{"formula": "tetragonal tantalum tungsten oxide (TaWO4)", "sg": "I-4m2, tetragonal", "xc": "PET-MAD-S 1.6 (machine-learned potential)", "cell volume per atom [Å^3/atom]": 11.4}
{"formula": "tetragonal barium strontium titanium oxide (Ba2SrTi3O9)", "sg": "P4mm, tetragonal", "xc": "revPBE", "cell volume per atom [Å^3/atom]": 13.4}